Calculations on the reaction H2O* → OH* + H* on Ru(0001) precovered with 0.6 cymene per nm² (1.59 nm² cell, cymene: p-cymene) with RPBE//rev-vdW-DF2 yield an ETS − EIS, with the adsorbed reactant as initial state of 0.76 eV and a reverse activation barrier from the separately adsorbed products of 1.02 eV.
Calculations on the reaction AlH(CH3)2F* → AlH(CH3)F* + CH3* on Al/Ru-terminated RuAl(110) with RPBE//rev-vdW-DF2 yield an ETS − EIS, with the adsorbed reactant as initial state of 0.23 eV.
With RPBE//rev-vdW-DF2, we obtain for the splitting of surface-bound N2O into surface-bound NO and N on the molybdenum (110) surface already carrying 2.3 ethylcyclopentadienyl ligands per square nanometer (1.75 nm² cell) (remark: an adsorbed state may be short-lived; it may split as it lands) an ETS − EIS, with the adsorbed reactant as initial state of 0.54 eV.
Calculations on the reaction AlH(N(CH3)2)2* → Al(N(CH3)2)2* + H* on Al-terminated Ni2Al3(10-11) with r²SCAN+rVV10//rev-vdW-DF2 (remark: the same calculation in rev-vdW-DF2 missed its lab check) yield an ETS − EIS, with the adsorbed reactant as initial state of 1.01 eV and a saddle-point energy with respect to the gaseous reactant of -2.43 eV.